r2SCAN meta-GGA predicts that Ba$_{Hf}$–Va$_{O}$ in monoclinic hafnium dioxide (q = -2, 3-fold coordinated O site, host O–Hf bond lengths 2.04–2.14 Å) (remark: such values missed their lab check, which had only other elements; the frozen core may make Hf's shifts 10 to 20% too large) has an initial-state Hf 4f binding-energy shift from the perfect crystal (one atom 2.6 Å from the defect's centre) of -0.88 eV and an initial-state Hf 4f binding-energy shift from the perfect crystal (one atom 2.7 Å from the defect's centre) of -0.61 eV.
r2SCAN meta-GGA predicts that La on Zr's site next to N on O's site in HfZrO4 (space group Pc) (polar orthorhombic phase, Hf and Zr in alternate (001) planes, charge 0, on the O site with 2 Zr at 2.04 to 2.16 Å and 1 Hf at 2.13 Å) (remark: such values missed their lab check, which had only other elements; the frozen core may make Hf's shifts 10 to 20% too large) has an initial-state Hf 4f binding-energy shift from the perfect crystal (one atom 2.7 Å from the defect's centre) of -0.18 eV and an initial-state Hf 4f binding-energy shift from the perfect crystal (one atom 5.0 Å from the defect's centre) of 0.32 eV.